Computed values

When a Mg-for-Hf substitution neighboring a Ti-for-Hf substitution (Mg_{Hf}–Ti_{Hf}) in m-HfO2 (charge -1, spin 1/2, about C1 symmetry, nucleus: O with 1 Mg at 2.16 Å and 2 Hf at 2.17 to 2.23 Å, with the most spin) is calculated with HSE (remark: this charge is never the stable one), the ¹⁷O isotropic hyperfine coupling constant is -44.6 MHz, the uniaxial hyperfine constant b of the oxygen-17 nucleus (A∥ = a + 2b) is -126 MHz, the eQV_zz/h at the ¹⁷O nucleus is -14.7 MHz, the electric field gradient asymmetry parameter is 0.08, the ∫(ρ↑ − ρ↓) dV over the atom's Voronoi cell is 0.852 electrons and the site-projected net spin of s character (PAW sphere) is 0.012 electrons.
We ran DD-PBE0 on HSE06 geometries on a Tc-for-Al substitution (Tc_{Al}) in α-Al2O3 (charge +2, spin 1, about C1 symmetry, nucleus: O with 1 Tc at 1.87 Å and 3 Al at 1.91 to 2.11 Å, 1.87 Å from the atom with the most spin) and found that its ¹⁷O isotropic hyperfine coupling constant is -1.53 MHz, its uniaxial hyperfine constant b of the oxygen-17 nucleus (A∥ = a + 2b) is -7.27 MHz and its ∫(ρ↑ − ρ↓) dV over the atom's Voronoi cell is 0.077 electrons.
When a Nb-for-Zr substitution neighboring a Si-for-Zr substitution (Nb_{Zr}–Si_{Zr}) in monoclinic ZrO2 (charge 0, spin 1/2, about C1 symmetry, nucleus: O with 3 Zr at 2.13 to 2.21 Å and 1 Nb at 2.24 Å, 2.24 Å from the atom with the most spin) is calculated with PBEsol on HSE06 geometries, the ¹⁷O isotropic hyperfine coupling constant is 2.62 MHz, the uniaxial hyperfine constant b of the oxygen-17 nucleus (A∥ = a + 2b) is -1.98 MHz, the eQV_zz/h at the ¹⁷O nucleus is -1.41 MHz and the ∫(ρ↑ − ρ↓) dV over the atom's Voronoi cell is 0.030 electrons.
When a Na-for-Mg substitution neighboring an O vacancy (Na_{Mg}–V_{O}) in MgO (charge 0, spin 1/2, about C4v symmetry, nucleus: O with 6 Mg at 2.09 to 2.11 Å, 6.33 Å from the atom with the most spin, mean of 4 alike) is calculated with HSE, the ¹⁷O isotropic hyperfine coupling constant is -1.21 MHz, the uniaxial hyperfine constant b of the oxygen-17 nucleus (A∥ = a + 2b) is -0.12 MHz, the eQV_zz/h at the ¹⁷O nucleus is 0.09 MHz and the ∫(ρ↑ − ρ↓) dV over the atom's Voronoi cell is 0.001 electrons.
We ran DD-PBE0 on HSE06 geometries on an Al-for-Y substitution neighboring an O vacancy (Al_{Y}–V_{O}) in cubic Y2O3 (charge -1, spin 1/2, on the Y site with 6 O at a mean 2.28 Å, about C1 symmetry, nucleus: O with 1 Al at 1.80 Å and 3 Y at 2.30 to 2.39 Å, 4.39 Å from the atom with the most spin) and found that its ¹⁷O isotropic hyperfine coupling constant is -14.8 MHz, its uniaxial hyperfine constant b of the oxygen-17 nucleus (A∥ = a + 2b) is -4.01 MHz and its ∫(ρ↑ − ρ↓) dV over the atom's Voronoi cell is 0.025 electrons.